## CoSi2 (cobalt disilicide) (space group Fm-3m, cubic), Al diffusion via vacancies, Si-site substitutional–vacancy pair, vacancy also on the Si site
RPBE on r2SCAN geometries results
remark: not checked against measurements; a structure wasn't relaxed in its final electronic state
solute–vacancy binding energy (positive = attractive): 0.11 eV

## reaction Ru(chd)(CO)3* → Ru(chd)(CO)2* + CO* on Ru(10-15), chd: 1,3-cyclohexadiene
rev-vdW-DF2 results
remark: it probably has a faster way to split
Ru-C bond length in the transition state (breaking bond): 2.48 Å
transition-state imaginary-mode wavenumber with immobile slab atoms, sign dropped: 187 cm-1
q_ads(TS), net Bader charge: -1.60 e
E_ZPE(TS) − E_ZPE(IS): -0.02 eV

## CH3 adsorbed on the (111) face of iridium after preadsorption of 1.9 C5H4CH3 groups per nm², 1.61 nm² of surface per periodic cell
rev-vdW-DF2 results
remark: this method missed its lab check on clean surfaces; the clean surface's cell may differ in width
ΔE_ads relative to the clean surface (positive = weaker adsorption): 0.01 eV

## Ag/Cu(111) (single adatom, B step, triangular microfacet)
transition-state theory on r2SCAN+rVV10 results
remark: this method missed its lab check on barriers
hopping rate per path along the step edge, at its foot, at 25 °C: 1.3e+07 s⁻¹
hopping rate per path along the step edge, at its foot, at 100 °C: 1.4e+08 s⁻¹
hopping rate per path along the step edge, at its foot, at 250 °C: 2e+09 s⁻¹
hopping rate per path along the step edge, at its foot, at 400 °C: 9.1e+09 s⁻¹

## fluorinated α-Al2O3(0001), with 15.3 bridging F per nm², surface F atom (bonded to O of the adsorbate; 1.4 Å above the adsorbate-free surface's top heavy atom) beside reacted atomic O (turned into FO (with F from the slab, on Al)), coverage 0.73 per nm²
r2SCAN on r2SCAN+rVV10 geometries results
remark: other products may be lower
initial-state Bader charge of F (no core hole): -0.16 e

## 4H-carborundum, Zn atom occupying a Si lattice site (Zn_Si), 4H polytype, charge -1, spin 1/2, on the hexagonal site of Si, about Cs symmetry, nucleus: Si with 4 C at 1.85 to 1.89 Å, 1.85 Å from the atom with the most spin
DD-PBE0 on HSE06 geometries results
atomic spin population (Voronoi partitioning): 0.004 electrons

## amorphous InGaZnO4 (cooled at 3 K/ps), O atom (of a hydroxyl; neighbours Zn at 1.97 Å (which has 4 O), In at 2.12 Å (6 O); H at 0.971 Å; 0.97 Å from the defect) at interstitial H (charge +1; as a hydroxyl; nearest metals Zn at 2.4 Å, In at 2.7 Å, Zn at 2.9 Å, Ga at 3.0 Å and Zn at 3.0 Å), 1 eV broadening, energy scale calibrated to ZnO's measured peak
r2SCAN with half a core hole results
remark: not checked against measurements; a learned potential made the glass; includes a lasting rearrangement of the glass
absolute height of the 1st of 3 peaks in the oxygen K-edge absorption spectrum: 1.36 Mb
absolute height of the 2nd of 3 peaks in the oxygen K-edge absorption spectrum: 0.56 Mb
O K-edge absorption cross section at the 3rd of 3 peaks: 0.53 Mb

## Sb(OEt)3 adsorbed on α-cristobalite SiO2(101) with 4.9 single silanols per nm², undissociated, 0.61 molecules/nm²
rev-vdW-DF2//r2SCAN+rVV10 results
remark: the same calculation in r2SCAN+rVV10 missed its lab check
E_ads (negative for stable adsorption): -1.18 eV

## reaction Ti(N(CH3)2)2* → Ti(N(CH3)2)* + N(CH3)2* on Si-terminated TiSi(210) (axes b < c < a)
rev-vdW-DF2 results
remark: this method missed its lab check; the saddle has no imaginary mode on a rigid slab
barrier height from the adsorbed reactant to the transition state: 1.10 eV

## wurtzite AlN alloyed with Sc at 25% of the cation sites, single-domain (0001) epitaxial film, +3% biaxial strain, alloy modeled by one Al36Sc12N48 SQS
r2SCAN meta-GGA results
remark: not checked against measurements
elastic constant C11: 298 GPa
elastic constant C12: 120 GPa
elastic constant C13: 122 GPa
elastic constant C33: 178 GPa
elastic constant C44: 125 GPa

## dissociation of adsorbed Al(CH3)2Cl into adsorbed Al(CH3)Cl and CH3 on the Al-terminated Al3Ta(110) surface
rev-vdW-DF2 results
remark: this method puts whole depositions too far uphill
ΔrE for separately adsorbed species: 0.25 eV

## ZrCpCl adsorbed on Si-terminated ZrSi2(021) (axes c < a < b)
rev-vdW-DF2 results
minimum bond length from adsorbed-species zirconium to surface silicon: 2.62 Å
minimum Zr(ads)-Zr(surf) bond distance: 3.38 Å
minimum bond length from adsorbed-species chlorine to surface zirconium: 2.71 Å
longest intra-adsorbate Zr-C bond length: 2.53 Å
C–C bond length in the adsorbate: 1.42 Å
length of the Zr–Cl bond in the adsorbed state: 2.51 Å

## O-atom transfer RhCl(CO)(g) + N2O(g) → RhOCl(CO)(g) + N2(g)
transition-state theory with Eckart tunneling on ωB97M-V//ωB97X-D3(BJ) results
remark: this method missed its lab check on rates
decadic logarithm of the fraction of reactive collisions in the infinite-pressure limit at 100 °C: -16.4
decadic logarithm of the fraction of reactive collisions in the infinite-pressure limit at 200 °C: -13.6
decadic logarithm of the fraction of reactive collisions in the infinite-pressure limit at 300 °C: -11.8
decadic logarithm of the fraction of reactive collisions in the infinite-pressure limit at 400 °C: -10.5

## gas-phase reaction SeClI → SeCl + I
r2SCAN-D4//PBE0-D3(BJ) results
remark: spin-orbit coupling is treated only roughly
bond strength as the dissociation enthalpy at T = 298 K: 158.7 kJ mol⁻¹

## one Y atom on free-standing graphene with a 555-777 divacancy, in its adsorbed configuration
r2SCAN+rVV10 results
remark: an electronic state is unsure
net Bader charge of Y: 1.70 e
r_min(Y–C): 2.42 Å

## gas-phase reaction Te(OH) → Te + OH
a collision-limit estimate on r2SCAN-D4//PBE0-D3(BJ) results
remark: not checked against measurements; spin-orbit coupling is treated only roughly
log10(k∞,max/s⁻¹) at 200 °C: -11.9
log10(k∞,max/s⁻¹) at 300 °C: -7.1
log10(k∞,max/s⁻¹) at 400 °C: -3.8

## the gas-phase dissociative ionization e⁻ + AlCl3(PH3) → AlCl3⁺ + PH3 + 2 e⁻
PBE0-D3(BJ)//ωB97X-D3(BJ) results
remark: not checked against measurements
minimum energy thermochemically required for the reaction at 0 K: 12.06 eV

## solid HfBr4, molecular crystal, space group Pa-3, 8 formula units per primitive cell, hypothetical packing copied from the Ti analogue
r2SCAN-D4//rev-vdW-DF2 results
remark: the same calculation in rev-vdW-DF2 missed its lab check on differences between like compounds; the real compound may be bridged, and far less volatile
sublimation energy at 0 K without ZPE: 50.0 kJ mol⁻¹
enthalpy of sublimation at 298 K: 45.1 kJ mol⁻¹
D4 term of the sublimation energy excluding zero-point and thermal effects: 31.7 kJ mol⁻¹

## bixbyite diindium trioxide (space group Ia-3, cubic), As atom occupying an In lattice site (As_In), S6 site of the In sublattice, net charge +2, 1x10^20 defects per cm^3, ignoring scattering by free electrons and holes
HSE06 (partly with r2SCAN force constants) + T-matrix and Boltzmann transport results
remark: the same calculation in r2SCAN missed its lab check on dopants that give free carriers; the defect's scattering is probably a little low
relative decrease in lattice thermal conductivity κL at 300 K: 7.6 %
extra thermal resistivity at T = 300 K: 6.5 m K/kW

## Co (space group P63/mmc), interstitial H at the prismatic ⟨a⟩ edge dislocation, Burgers vector 1/3⟨11-20⟩, line along [0001], glide plane (1-100), one defect per 8.2 Å of line
RPBE results
remark: the same calculation in r2SCAN missed its lab check in other metals
dislocation binding energy Eb (Eb > 0 means attraction): 0.11 eV

## layered hexagonal (held flat) AlN with Sc on 16.7% of the cation sites, clamped to the wurtzite phase's (0001) plane at +2% biaxial strain, one quasi-random Al40Sc8N48 cell
r2SCAN+rVV10 results
remark: not checked against measurements
energy relative to the wurtzite film: 194.4 meV per formula unit

## AlH2–N(CH3)2 bond cleavage in adsorbed AlH2(N(CH3)2), leaving AlH2* and N(CH3)2*, on the Al/Ni-terminated (110) surface of NiAl
r2SCAN+rVV10//rev-vdW-DF2 results
remark: the same calculation in rev-vdW-DF2 missed its lab check
barrier height from the adsorbed reactant to the transition state: 1.04 eV
Ea,app (from the gas-phase reactant): -1.74 eV

## CuBe2 (space group Fd-3m)
LAK results
remark: not checked against measurements
Fermi surface area (both spin channels included): 22.8 Å⁻²
average Fermi velocity: 9.38 ×10⁵ m/s
density of states at the Fermi level: 0.139 states/(eV atom)

## TiN(111) with θ(O) = 1 at the next N sites and θ(H) = 1/3 on top of the O, bis(cyclopentadienyl)dimethylhafnium adsorbed, cell footprint 0.93 nm²
optB88-vdW//r2SCAN+rVV10 results
remark: not checked against measurements
adsorption energy for molecular (undissociated) adsorption, negative if favorable: -1.09 eV